DFT results

## Ca2V3O8 in C2/m, +1.5% biaxial strain in the (001) plane, other dimensions held
HSE06 hybrid DFT results
average nearest-neighbor distance: 1.914 angstrom
minimum first-shell coordination distance d$_{min}$ of Ca: 2.339 angstrom
longest Ca–X distance (X = first-shell neighbor): 2.458 angstrom

## L12 Fe3Ga in Pm-3m, spins up-up-down
DFT (PBEsol) results
average nearest-neighbor distance: 2.544 angstrom

## Ga$_2$BaP$_2$O$_7$ in R32, at the lattice parameters of BaGa$_2$B$_2$O$_7$
HSE06 hybrid DFT results
average nearest-neighbor distance: 1.729 angstrom

## SnCdPb$_6$Se$_8$ in P2/m, uniaxial strain ∥ [100]: -1.5%, transverse dimensions constant
HSE06 hybrid DFT results
average nearest-neighbor distance: 2.967 angstrom
minimum first-shell coordination distance d$_{min}$ of Se: 2.868 angstrom
longest Se–X distance (X = first-shell neighbor): 3.150 angstrom

## AlBP$_2$ in R3m, at the lattice parameters of AlBAs$_2$
r2SCAN meta-GGA results
average nearest-neighbor distance: 2.173 angstrom
first-shell ⟨d⟩ at the P site: 2.269 angstrom

## 2H-MoTe2 in P63/mmc, +1.5% shear strain between [11-20] and [0001]
r2SCAN+rVV10 results
average nearest-neighbor distance: 2.719 angstrom
minimum first-shell coordination distance d$_{min}$ of Mo: 2.719 angstrom
longest Mo–X distance (X = first-shell neighbor): 2.722 angstrom

## Mo3Co2Cu3 in R32, on the lattice of Mo3Ir2Cu3
r2SCAN meta-GGA results
average nearest-neighbor distance: 2.534 angstrom
average distance from the Co site to its 12 nearest neighbors: 2.734 angstrom

## W$_5$Mo$_4$ in P-3m1, at the lattice parameters of Ta$_4$W$_5$
r2SCAN meta-GGA results
average nearest-neighbor distance: 2.784 angstrom
average distance from the Mo site to its 14 nearest neighbors: 2.973 angstrom

## TiMoV$_2$N$_4$ in P-6m2, at the lattice parameters of V$_2$MoCrN$_4$
r2SCAN meta-GGA results
average nearest-neighbor distance: 2.058 angstrom
average distance from the Ti site to its 6 nearest neighbors: 2.103 angstrom

## Cr$_3$C$_2$ (chrome carbide) in P4/mbm, ε$_{biax}$ = +1.5% in the (110) plane, all other strains zero
r2SCAN meta-GGA results
average nearest-neighbor distance: 1.951 angstrom
minimum first-shell coordination distance d$_{min}$ of Cr: 2.125 angstrom
longest Cr–X distance (X = first-shell neighbor): 2.233 angstrom

## CrZn in P4/nmm, on the lattice of CrAl
r2SCAN meta-GGA results
average nearest-neighbor distance: 2.461 angstrom
average distance from the Zn site to its 14 nearest neighbors: 2.767 angstrom

## MoTi$_3$HfS$_{10}$ in P3m1, at the lattice parameters of HfTi$_3$MoSe$_{10}$
rev-vdW-DF2 results
average nearest-neighbor distance: 2.477 angstrom
average distance from the S site to its 3 nearest neighbors: 2.477 angstrom

## PtTe in P6$_3$/mmc, at the lattice parameters of MgTe
r2SCAN meta-GGA results
average nearest-neighbor distance: 2.972 angstrom
average distance from the Pt site to its 6 nearest neighbors: 2.972 angstrom

## zincblende cadmium selenide, uniaxial strain ∥ [111]: +2.25%, transverse dimensions constant
HSE06 hybrid DFT results
average nearest-neighbor distance: 2.679 angstrom
minimum first-shell coordination distance d$_{min}$ of Se: 2.679 angstrom
longest Se–X distance (X = first-shell neighbor): 2.693 angstrom

## Cd$_2$Hg$_5$Te$_7$ in R-3m, at the lattice parameters of Hg$_5$Zn$_2$Te$_7$
r2SCAN meta-GGA results
average nearest-neighbor distance: 2.991 angstrom
average distance from the Cd site to its 6 nearest neighbors: 2.989 angstrom

## PbV$_3$C in Cmcm, at the lattice parameters of V$_3$GeC
r2SCAN meta-GGA results
average nearest-neighbor distance: 2.096 angstrom
average distance from the Pb site to its 8 nearest neighbors: 2.626 angstrom

## GaAu$_2$Mn in Fm-3m, at the lattice parameters of MnRh$_2$Ga
r2SCAN meta-GGA results
average nearest-neighbor distance: 2.610 angstrom
average distance from the Au site to its 8 nearest neighbors: 2.610 angstrom

## PbTiBa$_2$O$_6$ in P4/mmm, at the lattice parameters of Ba$_2$TiRuO$_6$
r2SCAN meta-GGA results
average nearest-neighbor distance: 2.112 angstrom
average distance from the Pb site to its 6 nearest neighbors: 2.039 angstrom

## ordered Si$_{0.5}$Sn$_{0.5}$ in I-4, ε$_{biax}$ = +1.6% in the (001) plane, all other strains zero
HSE06 hybrid DFT results
average nearest-neighbor distance: 2.538 angstrom
minimum first-shell coordination distance d$_{min}$ of Sn: 2.627 angstrom
longest Sn–X distance (X = first-shell neighbor): 2.807 angstrom

## güggenite (Cu$_2$MgO$_3$), applied [001]–[010] shear of +6.75%
r2SCAN meta-GGA results
average nearest-neighbor distance: 1.934 angstrom
minimum first-shell coordination distance d$_{min}$ of Cu: 1.894 angstrom
longest Cu–X distance (X = first-shell neighbor): 2.023 angstrom

## Nb$_2$O$_5$ (niobium pentoxide) in Pbam
r2SCAN meta-GGA results
remark: doubtful
average nearest-neighbor distance: 1.848 angstrom
a: 5.564 angstrom
cell length b: 12.18 angstrom

## Mg$_5$Ag in I4/mcm, at the lattice parameters of AgIn$_5$
r2SCAN meta-GGA results
average nearest-neighbor distance: 2.943 angstrom
first-shell ⟨d⟩ at the Mg site: 3.170 angstrom

## Al$_5$Cu$_3$NiIr in Cm, applied [100]–[010] shear of +3%
r2SCAN meta-GGA results
average nearest-neighbor distance: 2.446 angstrom
minimum first-shell coordination distance d$_{min}$ of Al: 2.428 angstrom
longest Al–X distance (X = first-shell neighbor): 2.960 angstrom

## Bi$_2$AuK$_2$Cs$_3$ in R-3m, applied [0001]–[11-20] shear of +3.6%
r2SCAN meta-GGA results
average nearest-neighbor distance: 3.377 angstrom
minimum first-shell coordination distance d$_{min}$ of Cs: 3.715 angstrom
longest Cs–X distance (X = first-shell neighbor): 4.623 angstrom

## In$_5$C$_3$N in P6$_3$mc, ε$_{biax}$ = +1.5% in the (10-10) plane, all other strains zero
r2SCAN meta-GGA results
average nearest-neighbor distance: 2.214 angstrom
minimum first-shell coordination distance d$_{min}$ of In: 2.154 angstrom
longest In–X distance (X = first-shell neighbor): 2.511 angstrom

## TiB12 in Fm-3m, on the lattice of HfB12
r2SCAN meta-GGA results
average nearest-neighbor distance: 1.755 angstrom
average distance from the Ti site to its 24 nearest neighbors: 2.736 angstrom

## TiFe2Sn in P4/mmm, on the lattice of TiFe2Al
DFT (PBEsol) results
average nearest-neighbor distance: 2.491 angstrom
average distance from the Sn site to its 8 nearest neighbors: 2.491 angstrom

## Ta$_3$Ru$_3$AgAl in No. 25, at the lattice parameters of Mo$_3$Ru$_3$AgAl
r2SCAN meta-GGA results
average nearest-neighbor distance: 2.474 angstrom
first-shell ⟨d⟩ at the Ta site: 2.772 angstrom

## Cu2ZnSiS4 in Pmn21, +4.5% uniaxial strain along [010], other dimensions held
r2SCAN meta-GGA results
average nearest-neighbor distance: 2.223 angstrom
minimum first-shell coordination distance d$_{min}$ of Si: 2.157 angstrom
longest Si–X distance (X = first-shell neighbor): 2.168 angstrom

## cubic perovskite barium titanate, applied [001]–[110] shear of +1.5%
DFT (PBEsol) results
average nearest-neighbor distance: 2.148 angstrom
minimum first-shell coordination distance d$_{min}$ of Ba: 2.794 angstrom
longest Ba–X distance (X = first-shell neighbor): 2.824 angstrom

## Ga$_2$CdHf in P4/mmm, at the lattice parameters of HfZnGa$_2$
DFT (PBEsol) results
average nearest-neighbor distance: 2.822 angstrom
average distance from the Cd site to its 12 nearest neighbors: 2.832 angstrom

## Ti2HfMoC4 in C2/m, +1.5% biaxial strain in the (001) plane, other dimensions held
r2SCAN meta-GGA results
average nearest-neighbor distance: 2.187 angstrom
minimum first-shell coordination distance d$_{min}$ of Mo: 2.201 angstrom
longest Mo–X distance (X = first-shell neighbor): 2.236 angstrom